Simulation summary

We ran PBE on a neutral Si-on-Sn antisite in SnSiO4 (space group I41/amd) (36-atom cell) and found that its mean radial displacement of the defect's first coordination shell (positive outward) is -0.009 Å and its largest displacement of a host atom is 0.429 Å.
When a v_Y⁰ center (site 2 of 2) in Y2Sc2InN5 (space group Cm) (30-atom cell) is calculated with PBEsol, the mean radial displacement of the defect's first coordination shell (positive outward) is 0.140 Å and the largest displacement of a host atom is 0.208 Å.
We ran PBE on an Al_Cu⁰ center in 2H-CuAlO2 (space group P63/mmc) (32-atom cell) and found that its mean radial displacement of the defect's first coordination shell (positive outward) is 0.020 Å and its largest displacement of a host atom is 0.023 Å.
When a neutral Ga-on-Co antisite in Heusler Co2MnGa (space group Fm-3m) (32-atom cell) is calculated with PBE, the mean radial displacement of the defect's first coordination shell (positive outward) is 0.064 Å and the largest displacement of a host atom is 0.090 Å.